First-principles data

| formula | space group | system | theory | remark | result |
|---|---|---|---|---|---|
| gas-phase bond fission of SiFClI2 yielding SiFClI + I | - | - | B2GP-PLYP-D3(BJ)//ωB97X-D3(BJ) | not checked against measurements | bond dissociation energy (BDE) at 0 K 3.07 eV |
| gas-phase ion-pair dissociation e⁻ + CH2FCN → CHFCN⁺ + H⁻ + e⁻ | - | parent molecule: fluoroacetonitrile | r2SCAN-D4//ωB97X-D3(BJ) | not checked against measurements | thermodynamic threshold energy at 0 K 12.89 eV |
| wet-etch step in which aqueous HF2⁻ and NH4⁺ together break the Ta-O bond of the Ta2O5 model TaO(OH)2-OTaO(OH)2 | - | 3 further explicit waters, etchant at 1 mol/L, its parts already together, a path on which the metal first binds the new group | r2SCAN-D4/SMD//B3LYP-D4 | this method missed its lab check; includes the metal's uptake of water; the metal may hold too few waters; forms with a further bridge, which can be much lower, were left out | Gibbs energy ΔG at 25 °C of the third intermediate referenced to the separated reactants (uncleaved bond, new ligand other than water at the metal centre) -119.6 kJ/mol; Gibbs free energy change from the separated reactants to the product complex at 25 °C -87.5 kJ/mol |
| amorphous SiO2 with 4.1×10¹⁴ OH/cm² | - | reaction O-H* + Hf(OtBu)4 → O-Hf(OtBu)3* + tBuOH (Hf(OtBu)4 = tetrakis(tert-butoxo)hafnium) at a full inhibitor layer of acetic acid (bound by AcOH + OH* → C2H3O2* + H2O; 3.4 per nm²), 1.45 nm² cell, gas at 10 Pa | transition-state theory on rev-vdW-DF2//r2SCAN+rVV10 | not checked against measurements; an unconfirmed saddle; one patch of a glass that a learned potential made; the slab has a lower form; with estimated vibrations | Arrhenius activation energy of the surface reaction starting from the adsorbed state at 250 °C 0.81 eV; log10 of the rate constant from the adsorbed state in s⁻¹ at 250 °C 5.3; log10 of the reaction probability per surface collision at 250 °C -9.3 |
| amorphous In-Ga-Zn oxide (In:Ga:Zn = 1:3:2) | - | O atom (bonded to 1 In, 1 Ga and 2 Zn; 3.06 Å from the defect) at interstitial H (charge -1; as H on metal; nearest metals Zn at 1.6 Å, Ga at 1.8 Å, Zn at 2.8 Å, Zn at 2.9 Å and Ga at 2.9 Å) | r²SCAN | not checked against measurements; a learned potential made the glass; usually not the lowest form at this charge; without the cell's charged background, about 0.2 eV higher per unit of positive charge; with the core hole its sign may differ | O 1s XPS binding energy shift (initial-state approximation) referenced to the mean of all O sites in the defect-free film -0.27 eV; initial-state contribution to the O 1s binding energy shift, referenced to the same atom with no defect present -0.20 eV |
| amorphous ternary oxide containing gallium and zinc in a mole ratio of 1 to 2 | - | Ga atom (neighbours O at 1.85, 1.86 and 1.93 Å; H at 1.54 Å; nearest metal Zn at 3.15 Å; 1.54 Å from the defect) at an O vacancy holding one H (charge +1; as H on metal; the missing O was bonded to 2 Ga and 2 Zn; nearest metals Ga at 1.7 Å, Zn at 2.5 Å, Zn at 2.7 Å, Zn at 3.4 Å and Ga at 3.6 Å) | r2SCAN ΔSCF | not checked against measurements; a learned potential made the glass; includes a lasting rearrangement of the glass; without the cell's charged background, about 0.2 eV higher per unit of positive charge | Ga 2p chemical shift in binding energy, referenced to the average of all Ga sites in the defect-free film 0.16 eV |
| beta-Si3N4 | P63/m | Si on N's site, charge 0, spin 1/2, on the N site with 3 Si at a mean 1.73 Å, about C3h symmetry, nucleus: Si with 3 Si at 2.12 Å, part of the defect and with the most spin | r2SCAN on HSE06 geometries | this charge is never the stable one; the isotropic part lacks core polarization | ²⁹Si isotropic hyperfine coupling constant -109 MHz; ²⁹Si anisotropic hyperfine parameter b (with A∥ = a + 2b) -81.2 MHz |
| In-Ga-Zn oxide (amorphous, 1:2:1 metal atomic ratio) | - | In atom (with a share of the trapped electrons; neighbours O at 2.12, 2.12, 2.17 and 2.31 Å; nearest metal Ga at 2.56 Å; 1.72 Å from the defect) at an O vacancy (charge 0; the missing O was bonded to 1 In, 2 Ga and 1 Zn; nearest metals Ga at 1.6 Å, In at 1.7 Å, Ga at 2.1 Å, Zn at 2.5 Å and Zn at 3.6 Å) | r²SCAN | a learned potential made the glass | change in atomic-sphere s occupancy Δns (same atom, with the defect minus without) 0.10 |
| hydroxylated monoclinic HfO2(-111) with 2.3 terminal and 2.3 bridging OH/nm² | - | reaction O-H* + (O)2Hf(NMe2)2* → (O)3Hf(NMe2)* + HNMe2 (later ligand exchange; following O-H* + Hf(NMe2)4 → O-Hf(NMe2)3* + HNMe2 and then O-H* + O-Hf(NMe2)3* → (O)2Hf(NMe2)2* + HNMe2; the grafted Hf is bonded to four O of the surface), 1.31 nm² cell | rev-vdW-DF2//r2SCAN+rVV10 | not checked against measurements; the initial surface has a lower form | energy change of reaction to the separated products at the most favorable site identified 0.74 eV |
| clean Ge(001)-2×1 | - | reaction Si3H8(g) → SiH(SiH3)2* + H* (dissociative adsorption) at neighbouring atoms of two dimers in one row (bare Ge and bare Ge), 2.56 nm² cell | transition-state theory on rev-vdW-DF2//r2SCAN+rVV10 | r2SCAN+rVV10 missed its lab check on barriers | log₁₀ of the rate of crossing the barrier from the gas, per free site, in s⁻¹, at p = 1 Torr and T = 300 °C 0.4; log₁₀ of the rate of crossing the barrier from the gas, per free site, in s⁻¹, at p = 1 Torr and T = 400 °C 0.4; log₁₀ of the rate of crossing the barrier from the gas, per free site, in s⁻¹, at p = 1 Torr and T = 500 °C 0.4; log₁₀ of the first-order rate constant for reaction from the adsorbed state, in s⁻¹, at 300 °C 7.6; log₁₀ of the first-order rate constant for reaction from the adsorbed state, in s⁻¹, at 400 °C 8.3; log₁₀ of the first-order rate constant for reaction from the adsorbed state, in s⁻¹, at 500 °C 8.8 |
| dissociation of adsorbed ZnCl into adsorbed Zn and Cl on Ru(0001) | - | - | optB88-vdW//rev-vdW-DF2 | the same calculation in rev-vdW-DF2 missed its lab check | forward barrier Ea,fwd, referenced to the adsorbed reactant 0.00 eV |
| InGaZnO4 with an amorphous structure | - | In atom (neighbours O at 2.04, 2.13, 2.19, 2.20 and 2.24 Å; nearest metal Ga at 3.13 Å; 2.39 Å from the defect) at an O vacancy (charge +1; the missing O was bonded to 1 In, 1 Ga and 2 Zn; nearest metals Ga at 1.9 Å, Zn at 2.3 Å, In at 2.4 Å, Zn at 2.4 Å and In at 3.6 Å) | r²SCAN | a learned potential made the glass; it may ionize in a larger cell; this form is never the stable one in HSE06 | Ns↑ − Ns↓ in the atom's PAW sphere 0.006 electrons; p spin population ρp inside the atom's PAW sphere 0.003 electrons; d contribution to the atomic spin moment inside the PAW sphere 0.003 electrons |
| ZrBr3⁻ formation by electron attachment to gas-phase ZrBr4 with loss of a neutral bromine atom | - | - | r2SCAN-D4//ωB97X-D3(BJ) | not checked against measurements; a ground state's spin is unsure | thermodynamic threshold energy at 0 K 2.80 eV |
| surface reaction CH2CHC(C)O_ads → CHCHC(C)O_ads + H_ads on single-crystal Mo(321) | - | - | rev-vdW-DF2 | not checked against measurements | reaction energy at infinite separation of the adsorbed species -0.57 eV |
| the reaction SiH3SiHSiH3* → SiH3SiH* + SiH3* on Si-terminated hexagonal MoSi2(10-11) | - | - | rev-vdW-DF2 | this method missed its lab check; a lower path, on which other bonds change too, may exist; the barrier may be far too high, as the path may not begin at the reactant's lowest pose | forward barrier Ea,fwd, referenced to the adsorbed reactant 0.46 eV |
| In-Ga-Zn oxide (amorphous, 3:1:1 metal atomic ratio) | - | In atom (bonded to 5 O at 2.02 to 2.30 Å), defect-free, quenched sample 3 | LAK on r2SCAN geometries | such values missed their lab check, which had only other elements; a learned potential made the glass; the sign means little, as η is near 1 | indium-115 quadrupolar coupling C_Q -346 MHz |
| an adatom of Hf on free-standing monolayer 2H-MoS2 | - | - | r2SCAN+rVV10 | the same atoms are lower as another defect; such values missed their lab check | (2+/1+) level relative to the valence band maximum -0.08 eV; (2+/1+) level's depth below the conduction band minimum 1.85 eV; vacuum-referenced (+2/+1) charge transition level -6.24 eV; (1+/0) level relative to the valence band maximum 0.88 eV; (1+/0) level's depth below the conduction band minimum 0.89 eV; vacuum-referenced (+1/0) charge transition level -5.28 eV |
| diamond cubic Si | Fd-3m | defect pair of a substitutional C atom and a substitutional Au atom, net spin 1 μB at charge 0 and 2 μB at charge -1 | r²SCAN | the spin is unsure; such values missed their lab check | emission FWHM at 0 K for electron capture in charge state 0 0.10 eV; FWHM at 0 K of the luminescence from hole capture by a centre of charge -1 0.04 eV |
| gas-phase bond fission of NbF4(NCO) yielding NbF3(NCO) + F | - | - | ωB97M-V//ωB97X-D3(BJ) | not checked against measurements | bond dissociation energy (BDE) at 0 K 5.12 eV |
| TiAl3 | I4/mmm | free-standing [100] NW (diameter 0.79 nm), D022 structure, 12 atoms per repeat, as Al9Ti3, 300 K, current along the wire | RPBE on rescaled r2SCAN geometries | not checked against measurements; very sensitive to the Fermi level | Sharvin conductance at a Fermi-level offset of -0.2 eV 2.88 G₀; Sharvin conductance at a Fermi-level offset of -0.1 eV 2.79 G₀; Sharvin conductance at a Fermi-level offset of +0.1 eV 1.89 G₀; Sharvin conductance at a Fermi-level offset of +0.2 eV 2.45 G₀ |
| zinc-blende Ge0.5Si0.5 | - | Sb substituting for Si, ordered model, charge +1, no free-carrier scattering | r2SCAN + T-matrix and Boltzmann transport | this method missed its lab check on dopants that give free carriers; the real, disordered material conducts heat much less well | defect concentration nd that lowers κL by 10% at 300 K 2.7e+18 cm^-3; defect concentration nd that lowers κL by 50% at 300 K 5.7e+19 cm^-3 |
| In-Ga-Zn oxide (amorphous, 2:1:3 metal atomic ratio) | - | O atom (bonded to 1 In, 1 Ga and 2 Zn; 2.88 Å from the defect) at an O vacancy (charge 0; the missing O was bonded to 2 In and 2 Zn; nearest metals Zn at 1.6 Å, In at 1.7 Å, In at 2.4 Å, Zn at 2.4 Å and Zn at 3.7 Å) | r²SCAN | such values missed their lab check; a learned potential made the glass | C_Q(¹⁷O) -3.46 MHz; EFG asymmetry parameter η 0.49 |
| bare (110) face of RuAl | - | C atom (bonded to H, C and N, and to Ru of the surface) of intact adsorbed pyridine, coverage 1.00 per nm² | r2SCAN ΔSCF on r2SCAN+rVV10 geometries | its lab check passed, but had no case like this | C 1s BE (vs. EF, one-point calibration to experiment) 284.92 eV |
| amorphous In-Ga oxide (In:Ga = 3:1) | - | O atom (bonded to 2 In and 1 Ga; to 3 In and 1 Ga without the defect; 3.48 Å from the defect) at an O vacancy (charge +2; the missing O was bonded to 2 In and 1 Ga; nearest metals In at 2.5 Å, In at 2.6 Å, Ga at 2.9 Å, Ga at 3.1 Å and In at 3.5 Å) | r²SCAN | such values missed their lab check; a learned potential made the glass | C_Q(¹⁷O) 4.56 MHz; EFG asymmetry parameter η 0.66 |